Computed values

formula	space group	case	method	result
iron cobalt nickel boride (Fe2CoNiB4)	Amm2	(010) plane strained biaxially by +1%	PET-OMat-S (machine-learned potential)	strain energy E_s 2.190 meV per atom; average in-plane stress (σ_xx + σ_yy)/2 (tensile > 0) 4.382 GPa
Pt2NiAgCo8 intermetallic	P2/m	under uniaxial strain of +2% in the [010] direction, other dimensions fixed	EAM (force field)	strain energy E_s 3.127 meV per atom; uniaxial tensile stress (negative in compression) 4.116 GPa
X2-Y2SiO5	C2/c	-2% biaxial strain in the (001) plane	GGA-PBEsol	strain energy E_s 7.798 meV per atom; average in-plane stress (σ_xx + σ_yy)/2 (tensile > 0) -4.519 GPa
sodium beryllium arsenide (NaBeAs)	P63/mmc	(10-10) plane strained biaxially by -2%	PET-OMAD-S (machine-learned potential)	strain energy E_s 5.136 meV per atom; average in-plane stress (σ_xx + σ_yy)/2 (tensile > 0) -2.288 GPa